DFT results

β-Mg2SiO4, point defect Pt_Si, 1 in 8 | r²SCAN | energy of substitution 10.71 eV
GaAlAsSb (Cm, No. 8), point defect Mg_Ga (site 1 of 3), 1 in 9 | SevenNet-l3i5 (machine-learned potential) | energy of substitution -0.49 eV
Zr2IBr5 (Amm2, No. 38), point defect Te_I, 1 in 4 | r²SCAN+D3(BJ) | energy of substitution 0.65 eV
chalcopyrite CdSnAs2 (I-42d), S substituting for As, 1 in 20 | r²SCAN+SOC (remark: doubtful: it includes the strain energy of another functional's geometry) | energy of substitution -0.22 eV
In2Ga3P2Sb3 (Cm), Cd substituting for In (next to 2 P and 2 Sb), 1 in 6 | PET-MAD-S 1.6 (machine-learned potential) | energy of substitution 0.29 eV
MoB3 (R-3m, No. 166), point defect Al_B, 1 in 24 | TM (remark: doubtful: it includes the strain energy of another functional's geometry) | energy of substitution 3.36 eV
MgRuAs (P4/nmm), Fe substituting for Ru, 1 in 8 | PBEsol | energy of substitution 0.30 eV
Hf2ZrNbS8 (P3m1, No. 156), point defect P_S (site 1 of 8), 1 in 24 | PET-OMat-S (machine-learned potential) (remark: doubtful: it includes the strain energy of another functional's geometry) | energy of substitution 2.56 eV
Ag4BiSb (F-43m, No. 216), point defect Sn_Bi, 1 in 4 | r²SCAN+SOC (remark: doubtful: it includes the strain energy of another functional's geometry) | energy of substitution -0.14 eV
ZrCoSi (P2_1/m, No. 11), point defect Al_Si (next to 3 Co and 6 Zr), 1 in 12 | PBEsol | energy of substitution 1.67 eV
Ba2Cu2SSe2 (C2/m, No. 12), point defect Mg_Cu, 1 in 8 | PET-OMat-S (machine-learned potential) | energy of substitution -1.03 eV
stannite-type Cu2ZnSnS4, point defect As_Cu, 1 in 10 | HSE06 | energy of substitution 3.47 eV
Sc4RhNi2Zn (R-3m, No. 166), point defect Ru_Rh, 1 in 4 | r²SCAN+rVV10 | energy of substitution 0.69 eV
LaIrPtGa2 (Cmme, No. 67), point defect Ge_Ga (5-fold site), 1 in 12 | r²SCAN | energy of substitution -0.15 eV
Ca2IrCuN (P4/mmm, No. 123), point defect Ru_Ir, 1 in 6 | PBEsol | energy of substitution 0.59 eV
CrPt4PdP (P4/mmm), Ir substituting for Pt, 1 in 16 | SevenNet-0 (machine-learned potential) | energy of substitution 0.19 eV
WAl12 (Im-3), Si substituting for W, 1 in 4 | PBEsol | energy of substitution 2.08 eV
Sn3Ge4Si5 (Pm, No. 6), point defect As_Ge (next to 2 Ge and 2 Si), 1 in 8 | r²SCAN | energy of substitution 0.41 eV
Mg5PdIn (P4/mmm), Hg substituting for In, 1 in 4 | r²SCAN | energy of substitution -0.07 eV
Pt2Ag3 (R-3m, No. 166), point defect Cu_Ag (next to 6 Ag and 6 Pt), 1 in 21 | MACE-MPA-0 (machine-learned potential) | energy of substitution -0.05 eV
HgZn2Se3 (Cc, No. 9), point defect Bi_Hg, 1 in 6 | PET-OMat-S (machine-learned potential) | energy of substitution 0.69 eV
InGa4P4As (Imm2, No. 44), point defect Sn_Ga (site 3 of 4), 1 in 12 | PET-OMat-S (machine-learned potential) | energy of substitution 1.02 eV
CoCuAl2 (Fm-3m, No. 225), point defect Zn_Cu, 1 in 8 | BEEF-vdW (remark: doubtful) | energy of substitution 0.67 eV
PtNi2Al3 (Pmmm, No. 47), point defect Si_Al (next to 6 Al, 6 Ni and 2 Pt), 1 in 12 | HSE06 | energy of substitution 0.67 eV